Simulation summary

Q: What does r2SCAN give for Al<sub>11</sub>FeY (No. 12)?
A: The Drude plasma frequency is 3.88 eV, the Fermi velocity v<sub>F</sub> (rms) is 4.99 ×10⁵ m/s, the ρ<sub>0λ</sub> product is 18.1 ×10⁻¹⁶ Ω m², the minimum unscreened plasma frequency is 3.12 eV, the largest principal plasma frequency is 4.35 eV and the ρλ product along the best axis is 15.0 ×10⁻¹⁶ Ω m².

Task: estimate the r2SCAN result for barium cuprate (BaCuO<sub>2</sub>) (No. 123).
Answer: Drude plasma frequency 0.67 eV, Fermi velocity v<sub>F</sub> (rms) 1.77 ×10⁵ m/s, ρ<sub>0λ</sub> product 212 ×10⁻¹⁶ Ω m², minimum unscreened plasma frequency 0.06 eV, largest principal plasma frequency 0.82 eV and ρλ product along the best axis 142 ×10⁻¹⁶ Ω m²

Task: estimate the r2SCAN result for CuHfIrPt (No. 47).
Answer: Drude plasma frequency 3.24 eV, Fermi velocity v<sub>F</sub> (rms) 5.78 ×10⁵ m/s, ρ<sub>0λ</sub> product 31.3 ×10⁻¹⁶ Ω m², minimum unscreened plasma frequency 2.98 eV, largest principal plasma frequency 3.46 eV and ρλ product along the best axis 28.2 ×10⁻¹⁶ Ω m²

Task: estimate the r2SCAN result for BaPdAgAu (R3m).
Answer: Drude plasma frequency 4.64 eV, Fermi velocity v<sub>F</sub> (rms) 7.23 ×10⁵ m/s, ρ<sub>0λ</sub> product 17.6 ×10⁻¹⁶ Ω m², minimum unscreened plasma frequency 2.86 eV, largest principal plasma frequency 5.31 eV and ρλ product along the best axis 13.8 ×10⁻¹⁶ Ω m²